First-principles data

defect complex of an oxygen vacancy and an added hydrogen atom near the a-La2O3/a-SiO2 heterointerface (a-SiO2 side of interface 1, d = 1.6 Å) was studied in HSE (remark: one site in one model; the passivant doesn't stay bonded at the defect; its depth differs with its charge), where its total spin moment in charge state +1 equals 0.00 Bohr magnetons, its H–O bond length, the shortest bond of the H atom, in charge state +1 equals 0.967 Å and its IAO charge on the hydrogen atom (q = +1) equals 0.36 e.
The band of the umbrella of CH3 bonded to N (mixed with the antisymmetric deformation of CH3 bonded to N; 10 modes per cell) at the reacting site after the step Ta(NMe2)5 → Ta(NMe2)4* + NMe2* on bare ruthenium (0001) substrate (A_cell = 1.0 nm²) was studied in r2SCAN+rVV10 (remark: the product may have lower forms), where its fraction of the band's vibrational character from the assigned motion equals 70 %.
Within r²SCAN, an O atom (bonded to 1 In and 3 Ga; to 1 In and 2 Ga without the defect; 3.82 Å from the defect) at an O vacancy (charge 0; the missing O was bonded to 3 Ga; nearest metals Ga at 1.9 Å, Ga at 2.2 Å, Ga at 2.4 Å, Ga at 2.6 Å and Ga at 3.9 Å) in amorphous In-Ga-O with In:Ga = 1:5 (remark: not checked against measurements; a learned potential made the glass; with the core hole its sign may differ) is found to have an initial-state O 1s core-level shift (CLS) from the mean O binding energy in the defect-free film of -0.14 eV and an initial-state chemical shift of the O 1s XPS binding energy from the same atom's defect-free value of -0.09 eV.
Within HSE06//r2SCAN+rVV10, HCl-adsorbed α-quartz SiO2(0001) (2.8 molecules/nm², initially bare with Si–O–Si termination) (A = 1.44 nm² per surface cell) (remark: a rebuilt layer, which a real surface needn't reach) is found to have a LUMO energy of the top half of the slab with respect to the vacuum level of -1.79 eV.
Zn_i migration in tantalum (Im-3m) was studied in optB86b-vdW on r2SCAN geometries (remark: not checked against measurements), where its solution energy at the highest saddle point, relative to bulk Zn equals 4.27 eV.
Within HSE06 on r2SCAN geometries, an O atom (bonded to 4 In at 2.03 to 2.48 Å) in amorphous mixed oxide of indium, gallium and zinc in the atomic proportions 10:1:1 (defect-free, melt-quenched sample 6) (remark: such values missed their lab check; a learned potential made the glass) is found to have a ¹⁷O C_Q of 2.35 MHz.
Within r2SCAN on r2SCAN+rVV10 geometries, a surface Mo atom (bonded to O and 10 Mo, and to 2 O of the adsorbate; 1.0 Å below the adsorbate-free surface's top heavy atom) beside reacted 2,2,6,6-tetramethyl-3,5-heptanedione (enol) (split into C11H19O2 (on Mo) and H (on O)) on Mo(110)-(2×1) with 0.5 ML of O in threefold hollow sites (areal coverage of 0.55 per square nanometer) (remark: other products may be lower) is found to have a ground-state Bader charge of Mo of 0.74 e and a final-state Bader charge of Mo, including the core-hole charge of 0.29 e.
Within r2SCAN+rVV10, the reaction As-Se + NH3 → As-NH2 + H-Se of one molecule with one As-Se bond in amorphous As2Se3 (at one 2.41 Å bond picked as typical, with the attacked As bonded to 3 Se, and the leaving Se to 2 As at an angle of 94° to the bond) (remark: this method missed its lab check on reaction energies; a learned potential made the glass) is found to have an energy of reaction from the separated gas molecule and glass, negative when energetically favored of 1.22 eV.
Mg on Ga's site next to a vacancy of Ga in wurtzite GaN (P63mc) (net spin 2 μB at charge -2 and 1 μB at charge -3) was studied in DD-r2SCAN (remark: the pair isn't bound at some charges), where its (2−/3−) charge transition level above the VBM equals 2.48 eV and its (2−/3−) charge transition level below the CBM equals 1.21 eV.
Within r²SCAN, (111) cleavage through a layer of substitutional Bi on Cu sites in copper (Fm-3m) (1 Bi per 9 primitive in-plane unit cells (planar density 2.01 × 10¹⁴ cm⁻²), electrically neutral cell, fracture plane between layers initially 2.06 Å apart) (remark: not checked against measurements) is found to have a relaxed W_sep (total for the two surfaces) of 2.21 J m-2.
Within HSE, Sb on Si's site near the interface of SiO2 on Si(001) (model 3) (1.2 Å deep in the a-SiO2 layer measured from interface 2, bonded to 4 O) (remark: one site in one model; includes a wider rearrangement of the stack; not converged with the cell's size; this method missed its lab check) is found to have a vertical transition level relative to the Si valence band maximum, q = +1 → 0 of 0.76 eV, a reorganization energy in the final charge state, q = +1 → 0 of 0.28 eV, a vertical transition level relative to the Si valence band maximum, q = 0 → +1 of 0.07 eV, a reorganization energy in the final charge state, q = 0 → +1 of 0.41 eV and a ΔQ = (Σ m_i ΔR_i²)^½ between charge states +1 and 0 of 3.7 amu^½ Å.
Within optB86b-vdW, 6-layer WSe2 stacked as AbA BcB CaC AbA CaC BcB (anion sites upper case, cation sites lower case) (sites labeled bottom to top, uppercase for anions and lowercase for cations) (remark: not checked against measurements; sensitive to the choice of valence shells) is found to have an interlayer spacing between layers 1 and 2 from the bottom (nearest atomic planes) of 3.197 Å, an interlayer spacing between layers 2 and 3 from the bottom (nearest atomic planes) of 3.197 Å, an interlayer spacing between layers 3 and 4 from the bottom (nearest atomic planes) of 3.198 Å, an interlayer spacing between layers 4 and 5 from the bottom (nearest atomic planes) of 3.197 Å and an interlayer spacing between layers 5 and 6 from the bottom (nearest atomic planes) of 3.197 Å.
In on B's site at the B core of the 30° Shockley partial in BP (F-43m) (Burgers vector 1/6⟨112⟩, line along ⟨110⟩, glide plane (111), core structure: glide set, with its core atoms paired along the line, one defect per 12.8 Å of line) was studied in r²SCAN, where its nearest-neighbor distance of In at the dislocation core, charge state 0 equals 2.34 Å, its Löwdin charge on In at the dislocation core in charge state 0 equals 0.24 e, its lowest-energy site to core center distance (q = 0) equals 2.6 Å and its excess Voronoi volume of its most stable site in the clean dislocation core, for charge state 0 equals 6.6 %.
Within r²SCAN, an O atom (bonded to 1 In, 1 Ga and 2 Zn; 3.01 Å from the defect) at interstitial H (charge -1; as a hydroxyl; nearest metals Zn at 2.4 Å, Zn at 2.5 Å, In at 2.7 Å, In at 3.0 Å and Zn at 3.1 Å) in amorphous mixed oxide of indium, gallium and zinc in the atomic proportions 5:1:3 (remark: such values missed their lab check; a learned potential made the glass; it may ionize in a larger cell; metals trap two of the electrons, and in HSE06 such forms are almost never as stable as charge +1) is found to have a ¹⁷O C_Q of 3.04 MHz and a η (EFG) of 0.27.
Within r2SCAN on HSE06 geometries, the W_Hf–Mg_Hf pair in monoclinic hafnium oxide (charge +1, spin 1/2, about C1 symmetry, nucleus: O with 3 Hf at 2.03 to 2.14 Å, 2.79 Å from the atom with the most spin) (remark: this charge is never the stable one) is found to have a ¹⁷O C_Q of -1.25 MHz and a net unpaired spin inside the atomic Voronoi polyhedron of 0.051 electrons.
A surface O atom (bonded to Ga, and to Si of the adsorbate; 0.4 Å below the adsorbate-free surface's top heavy atom; one of 2 alike) beside the adsorbed product of the step O-H* + O-SiCl3* → (O)2SiCl2* + HCl (earlier: SiCl4 binds at O-H and loses Cl as HCl) on non-crystalline InGaZnO4 carrying 6.9 OH per nm² of surface (areal coverage of 0.86 per square nanometer) was studied in r2SCAN+rVV10 (remark: one small patch, and a learned potential made the glass; the surface is metastable, as it has a lower form; the product may have lower forms), where its bonded O–Ga distance equals 1.83 Å and its O–Si bond length to the adsorbate equals 1.60 Å.